Simulation summary

formula & space group & system & functional & remark & result \\
\hline
single W adatom on Mo(110) with 0.25 ML In substituted into the top layer & - & - & r2SCAN+rVV10 & not checked against measurements; the added element's arrangement is assumed & hopping diffusion barrier E$_{hop}$ along the lowest-barrier direction 2.289 eV; E$_{a}$ (exchange mechanism, adatom with surface atom) 2.392 eV \\
(111) surface of TiN with a full oxygen overlayer where the next nitrogen layer would lie and hydrogen on every third oxygen atom & - & F atom (in C4HF5, which has no bond to the surface; bonded to C; F-C 1.34 Å) of reacted hexafluorobutadiene (split into C4HF5 (with H from the slab, with no bond to the surface) and HF (with H from the slab, with no bond to the surface)), coverage 1.08 × 10¹⁴ cm⁻² & RPBE ΔSCF on r2SCAN+rVV10 geometries & its lab check passed, but had no case like this; an idealized termination; other products may be lower; a charge-transfer final state, so the main line may lie higher & F 1s core-electron binding energy (CEBE) from E$_{F}$ on a scale anchored to one measured line 687.26 eV \\
monoclinic HfO2 & P21/c & C on O's site next to interstitial H, on the O site with 4 Hf neighbours at a mean 2.20 Å, net spin 1 μB at charge 0 and 0 μB at charge -1, in a metastable form at charge 0 & HISS & one charge is never the lowest (negative U); the host also self-traps holes; such values missed their lab check & E$_{em}$ for hole capture at q = -1 (vertical, if radiative) 2.13 eV; vertical hole photoionization energy of the defect in charge state 0 4.40 eV \\
ZnS & F-43m & slip by 1/6[11-2] on (111), in the glide set, with 2×10²⁰ free electrons per cm³ & HSE06 on r2SCAN geometries & not checked against measurements & unstable stacking-fault energy, relaxed only along the normal 765 mJ/m²; generalised stacking fault energy at complete slip, with relaxation restricted to the normal direction 7.2 mJ/m² \\
substitutional Al on one Si site 3.1 Å below the Si-terminated C54-TiSi$_{2}$(111) surface & - & axes chosen so that a < b < c & r2SCAN+rVV10 on rescaled rev-vdW-DF2 geometries & the same calculation in rev-vdW-DF2 missed its lab check on pure metals; the clean surface is partly reconstructed & Al_Si defect formation energy with chemical potentials from solid Al and solid Si 0.16 eV; energy of the impurity at this site relative to the same kind of site 4.4 Å deep (negative means more stable here) -0.11 eV \\
the reaction SiH4* → SiH3* + H* on Si-terminated ZrSi2(021) (axes c < a < b) & - & - & RPBE//rev-vdW-DF2 & not checked against measurements & surface reaction energy ΔE, each adsorbate in its own cell -1.23 eV \\
gas-phase electron-impact dissociative ionization e + CF$_{3}$CH$_{2}$CH$_{3}$ → CF$_{3}$CH$_{2}$CH$_{2}$⁺ + H + 2e & - & parent molecule: 1,1,1-trifluoropropane & B2GP-PLYP-D3(BJ)//ωB97X-D3(BJ) & this method's mean absolute error is over its lab check's limit & thermochemical threshold E$_{th}$(0 K) 13.06 eV \\
a-In–Ga–Zn–O with cation ratio In:Ga:Zn = 2:1:2 & - & Ga atom (bonded to 4 O at 1.82 to 1.92 Å), sample 1, generated by quenching, no defect introduced & DFT (r2SCAN) & such values missed their lab check; a learned potential made the glass & ⁷¹Ga QCC (C_Q) 16.7 MHz; electric field gradient asymmetry parameter 0.68 \\